DFT results

compound & system & theory & remark & result \\
\hline
(2×1) Si(001) with H termination everywhere else & band of the umbrella of SiH3 bonded to Ge (one mode per cell) at the reacting site after the step SiH3Cl(g) → SiH3* + Cl* (at neighbouring atoms of two dimers in one row (bare Ge and bare Ge)), cell covering 2.4 square nanometres & r2SCAN+rVV10 & not checked against measurements; this method's intensities are noisy on Si and Ge, and weak ones by twofold or more; the product may have lower forms & IR band intensity per simulation cell (electric field along the surface normal) 130 km/mol \\
gas-phase reaction InMe2Et → InMe2 + Et & - & r2SCAN-D4//PBE0-D3(BJ) & not checked against measurements & bond dissociation enthalpy at 298 K 213.4 kJ mol⁻¹ \\
surface reaction cyclo[CH(SiI)CHCHCHCH](ads) → Cp(ads) + SiI(ads) on Si-terminated TiSi(210) (b < c < a setting) & - & harmonic transition-state theory on r2SCAN+rVV10//rev-vdW-DF2 & the same calculation in rev-vdW-DF2 missed its lab check on barriers; the saddle has no imaginary mode on a rigid slab; the saddle is mainly another motion than the bond's breaking & log10(k$_{f}$/s⁻¹) at 200 °C 7.0; log10(k$_{f}$/s⁻¹) at 300 °C 7.9; log10(k$_{f}$/s⁻¹) at 400 °C 8.5; log10 of the backward rate constant in site⁻¹ s⁻¹ at 300 °C and unit coverages 7.1 \\
a free-standing (112) film of 8 cation layers cut from tetragonal (P42/nmc) HfO2 & indexed on a 3.6 × 3.6 × 5.2 Å cell, with 1 NH3 taken up on each face per 36 Å² cell & one-shot HSE06 on r2SCAN+rVV10 orbitals and geometries & not checked against measurements & total energy of the corresponding bulk phase relative to the bulk m-phase (P21/c) 155.5 meV per cation \\